Simulation summary

[BEEF-vdW against the same mixture relaxed again] KRb2I2 (P4/nmm), compare: mixture (remark: relaxed again to a volume 9% larger than its try's): BEEF-vdW energy relative to the mixture of competing phases = 33 meV atom⁻¹
[BEEF-vdW against the same mixture relaxed again] Nb7Ge (F4132), compare: mixture: BEEF-vdW energy relative to the mixture of competing phases = 0.0 meV atom⁻¹
[BEEF-vdW against the same mixture] TaGdB4 (P6/mmm), compare: mixture: BEEF-vdW energy relative to the mixture of competing phases = -42 meV atom⁻¹
[BEEF-vdW against the same mixture relaxed again] Ba3O4 (C2/m), compare: mixture: BEEF-vdW energy relative to the mixture of competing phases = 3 meV atom⁻¹
[BEEF-vdW against the same mixture relaxed again] NbIn3S6 (Imm2), compare: mixture: BEEF-vdW energy relative to the mixture of competing phases = 10 meV atom⁻¹
[BEEF-vdW against the same mixture relaxed again] Sn4As2Se (R-3m), compare: mixture (remark: relaxed again to a volume 9% larger than its try's): BEEF-vdW energy relative to the mixture of competing phases = 10 meV atom⁻¹
[BEEF-vdW against the same mixture relaxed again] Co2BPSe6 (R3), compare: mixture (remark: relaxed again to a c axis 7% longer than its try's): BEEF-vdW energy relative to the mixture of competing phases = -10 meV atom⁻¹
[BEEF-vdW against the same mixture relaxed again] TaSnO4 (C2/c), compare: mixture: BEEF-vdW energy relative to the mixture of competing phases = 1 meV atom⁻¹
[BEEF-vdW against the same mixture relaxed again] Sc3ZrN (P63/mmc), compare: mixture: BEEF-vdW energy relative to the mixture of competing phases = 13 meV atom⁻¹
[BEEF-vdW against the same mixture relaxed again] LaCmAu2 (P2_1/m), compare: mixture: BEEF-vdW energy relative to the mixture of competing phases = 3 meV atom⁻¹
[BEEF-vdW against the same mixture relaxed again] Ni4AlPSe4 (P-3m1), compare: mixture: BEEF-vdW energy relative to the mixture of competing phases = 56 meV atom⁻¹
[BEEF-vdW against the same mixture relaxed again] Mo2TaC2 (P-3m1), compare: mixture: BEEF-vdW energy relative to the mixture of competing phases = 2 meV atom⁻¹